DFT results

We ran r²SCAN on ordered ZrNi$_{2}$In$_{0.5}$Ga$_{0.5}$ (space group P$\bar{3}$m1) and found that its bulk modulus B is 156 GPa.

We ran r²SCAN on the Ca-La-Ag compound CaLaAg$_{4}$ (space group Imm2) and found that its bulk modulus B is 60 GPa.

We ran r²SCAN on Ca5Ni3 (space group I4/mcm) and found that its bulk modulus B is 38 GPa.

When VOCl$_{3}$ (space group Pnma) is calculated with r2SCAN+rVV10, the bulk modulus B is 9 GPa.

When TiPt5P (space group P4/mmm) is calculated with r²SCAN, the bulk modulus B is 240 GPa.

We ran r2SCAN+rVV10 on Te$_{2}$SO$_{7}$ (space group Pmn2$_{1}$) and found that its bulk modulus B is 38 GPa.

We ran r²SCAN on the yttrium magnesium nickel germanide YMgNi$_{2}$Ge$_{2}$ (space group P$\bar{3}$m1) and found that its bulk modulus B is 112 GPa.

We ran r²SCAN on the Sr-Rh-Au-Ga compound Sr$_{2}$RhAu$_{3}$Ga$_{4}$ (space group P$\bar{4}$m2) and found that its bulk modulus B is 80 GPa.

When BaIn11Ga (space group C2/m) is calculated with r²SCAN, the bulk modulus B is 38 GPa.

We ran r²SCAN on the Zr-Ga-Bi compound Zr$_{6}$GaBi$_{2}$ (space group P$\bar{6}$2m) and found that its bulk modulus B is 107 GPa.

When the titanium ruthenium germanide TiRuGe (space group P$\bar{6}$2m) is calculated with r²SCAN, the bulk modulus B is 201 GPa.

We ran r²SCAN on the niobium palladium silicide NbPdSi (space group Pnma) and found that its bulk modulus B is 209 GPa.

When the Mg-Rh-Ga compound MgRh$_{5}$Ga$_{4}$ (space group P4/mmm) is calculated with r²SCAN, the bulk modulus B is 187 GPa.

When C$_{10}$H$_{16}$Cl$_{2}$N$_{4}$ (space group C2/c) is calculated with r2SCAN+rVV10, the bulk modulus B is 15 GPa.

When the Ca-Pt-Zn-Ga compound Ca$_{2}$Pt$_{4}$ZnGa$_{3}$ (space group P$\bar{4}$m2) is calculated with r²SCAN, the bulk modulus B is 118 GPa.

We ran r2SCAN+rVV10 on CaLaAsS (space group R3m) and found that its bulk modulus B is 62 GPa.

When FeOF (space group Pnma) is calculated with r2SCAN+U, the bulk modulus B is 104 GPa.

When the magnesium manganese oxide Mg$_{2}$MnO$_{3}$ (space group Immm) is calculated with r2SCAN+U, the bulk modulus B is 164 GPa.

When MgIBr (space group C2/m) is calculated with r2SCAN+rVV10, the bulk modulus B is 19 GPa.

When the lanthanum zirconium fluoride LaZrF$_{7}$ (space group P2$_{1}$) is calculated with r²SCAN, the bulk modulus B is 43 GPa.

We ran r²SCAN on the silver lead oxide Ag$_{5}$Pb$_{2}$O$_{6}$ (space group P$\bar{3}$1m) and found that its bulk modulus B is 107 GPa.

When nickel hydrogencyanamide (space group Pnnm) is calculated with r²SCAN, the bulk modulus B is 36 GPa.

We ran r²SCAN on the Sr-Pd-In compound Sr$_{3}$Pd$_{8}$In (space group R3m) and found that its bulk modulus B is 96 GPa.

When Tb4RhCd (space group F-43m) is calculated with r²SCAN, the bulk modulus B is 63 GPa.

We ran r²SCAN on Ba$_{5}$(BO$_{3}$)$_{3}$(CN) (space group C222$_{1}$) and found that its bulk modulus B is 66 GPa.

We ran r²SCAN on the Ag-Al compound Ag$_{4}$Al$_{7}$ (space group C2/m) and found that its bulk modulus B is 100 GPa.

We ran r²SCAN on the chromium manganese arsenide CrMnAs$_{2}$ (space group Pnnm) and found that its bulk modulus B is 78 GPa.

When L21 LaAg$_{2}$In is calculated with r²SCAN, the bulk modulus B is 72 GPa.

We ran r²SCAN on BaZn2GeSi (space group I4mm) and found that its bulk modulus B is 64 GPa.

When aluminogermanate sodalite Li$_{4}$Al$_{3}$Ge$_{3}$O$_{12}$I is calculated with r²SCAN, the bulk modulus B is 57 GPa.

We ran r²SCAN on the zinc iridium sulfide ZnIr$_{2}$S$_{4}$ (space group Fd$\bar{3}$m) and found that its bulk modulus B is 122 GPa.

We ran r²SCAN on the palladium indium antimonide PdInSb (space group P4$_{2}$/mmc) and found that its bulk modulus B is 89 GPa.